Simulation summary

At the r²SCAN+rVV10 shifted to the HSE06 gap level, Cs3Sr2USe6 in C2/m shows a refractive index in the long-wavelength limit of 2.18, an electronic dielectric constant of 4.75, a refractive index at 589 nm of 2.34, a birefringence Δn at long wavelengths of 0.033, a 589 nm birefringence of 0.060 and a lowest photon energy with direct absorption coefficient α_dir ≥ 1 μm⁻¹ of 2.65 eV.
According to r²SCAN shifted to the HSE06 gap, ordered Na0.5Li0.5SbS2 in C2 has a refractive index in the long-wavelength limit of 2.84, an electronic dielectric constant of 8.06, a refractive index at 589 nm of 3.32, a birefringence Δn at long wavelengths of 0.394, a 589 nm birefringence of 0.462 and a lowest photon energy with direct absorption coefficient α_dir ≥ 1 μm⁻¹ of 1.63 eV.
According to r²SCAN+U shifted to the HSE06 gap, LiUCl5 in C2/c has a refractive index in the long-wavelength limit of 1.68, an electronic dielectric constant of 2.83, a refractive index at 589 nm of 1.71, a birefringence Δn at long wavelengths of 0.036, a 589 nm birefringence of 0.038 and a ν_d of 31.
At the r²SCAN+rVV10 shifted to the HSE06 gap level, AgV2F12 in P-1 shows a refractive index in the long-wavelength limit of 1.79, an electronic dielectric constant of 3.20, a refractive index at 589 nm of 1.84, a birefringence Δn at long wavelengths of 0.112, a 589 nm birefringence of 0.128 and a ν_d of 19.
According to r²SCAN+U+rVV10 shifted to the HSE06 gap, manganese tetrachloride in P2/c has a refractive index in the long-wavelength limit of 2.44, an electronic dielectric constant of 5.95, a refractive index at 589 nm of 2.84, a birefringence Δn at long wavelengths of 0.118, a 589 nm birefringence of 0.707 and a lowest photon energy with direct absorption coefficient α_dir ≥ 1 μm⁻¹ of 1.77 eV.
At the r²SCAN+U shifted to the HSE06 gap level, Y2NiPdO6 in P21/c shows a refractive index in the long-wavelength limit of 2.44, an electronic dielectric constant of 5.95, a refractive index at 589 nm of 2.62, a birefringence Δn at long wavelengths of 0.069, a 589 nm birefringence of 0.088 and a ν_d of 8.9.
At the r²SCAN shifted to the HSE06 gap level, LaC2AtO6 in C2/c shows a refractive index in the long-wavelength limit of 1.87, an electronic dielectric constant of 3.48, a refractive index at 589 nm of 1.91, a birefringence Δn at long wavelengths of 0.260, a 589 nm birefringence of 0.292 and a ν_d of 29.
At the r²SCAN+U shifted to the HSE06 gap level, Sr2CoMoO6 in C2/m shows a refractive index in the long-wavelength limit of 2.31, an electronic dielectric constant of 5.35, a refractive index at 589 nm of 2.48, a birefringence Δn at long wavelengths of 0.016, a 589 nm birefringence of 0.023 and a lowest photon energy with direct absorption coefficient α_dir ≥ 1 μm⁻¹ of 2.81 eV.